Calculated properties

Pt1 S7 Se1 Sn3 in R3m, under uniaxial strain of +0.5% in the [0001] direction; DFT (PBEsol); mean transverse strain -0.110 %